Simulation summary

Within LAK, the C_N defect (next to 4 Hf and 2 Ti) in cubic Hf3TiN4 (#221) (1 out of 16) (remark: doubtful: it includes the strain energy of another functional's geometry) is found to have a substitution energy of 1.05 eV.
Within PBE+D3, the Se_S defect (site 2 of 3) in wurtz-stannite Li2CdSnS4 (1 out of 16) (remark: doubtful: it includes the strain energy of another functional's geometry) is found to have a substitution energy of 0.30 eV.